{"formula": "beta-Si3N4", "sg": "P63/m", "case": "N on the Si site, charge +2, spin 1/2, about Cs symmetry, nucleus: Si with 4 N at 1.73 to 1.75 Å, 3.35 Å from the atom with the most spin, mean of 2 alike", "xc": "HSE06", "atomic spin population (Voronoi partitioning) [electrons]": 0.000, "d-orbital spin population in the atom's PAW sphere [electrons]": 0.001}
{"formula": "Si", "case": "substitutional Ga impurity paired with a substitutional Ga impurity, charge -1, spin 1/2, about D3d symmetry, nucleus: Si with 4 Si at 2.35 to 2.36 Å, 5.87 Å from the atom with the most spin, mean of 6 alike", "xc": "DD-PBE0 on HSE06 geometries", "atomic spin population (Voronoi partitioning) [electrons]": 0.012}
{"formula": "baddeleyite-type HfO2", "case": "Ni interstitial defect, charge +3, spin 1/2, about C1 symmetry, nucleus: Ni with 4 O at 1.83 Å and 2 Hf at 2.56 to 2.61 Å, part of the defect and with the most spin", "xc": "PBEsol on HSE06 geometries", "atomic spin population (Voronoi partitioning) [electrons]": 0.642}
{"formula": "alpha-quartz SiO2", "case": "Pt interstitial defect, charge +1, spin 1/2, about C2 symmetry, nucleus: Si with 4 O at 1.59 to 1.68 Å, 2.92 Å from the atom with the most spin, mean of 2 alike", "xc": "r²SCAN on HSE06 geometries", "atomic spin population (Voronoi partitioning) [electrons]": 0.001}
{"formula": "4H-SiC", "sg": "P63mc", "case": "B on C's site, 4H polytype, charge 0, spin 1/2, on the quasi-cubic site of C, about C1 symmetry, nucleus: Si with 3 C at 1.89 to 1.90 Å and 1 B at 1.92 Å, 1.92 Å from the atom with the most spin, mean of 2 alike", "xc": "r²SCAN on HSE06 geometries", "atomic spin population (Voronoi partitioning) [electrons]": 0.000}
{"formula": "zincblende SiGe", "case": "H interstitial defect paired with a vacant Si site, an ordered alloy, charge -2, spin 1/2, about Cs symmetry, nucleus: Ge with 3 Si at 2.41 to 2.47 Å and 1 H at 2.69 Å, with the most spin, mean of 2 alike", "xc": "DD-PBE0 on HSE06 geometries", "atomic spin population (Voronoi partitioning) [electrons]": 0.175}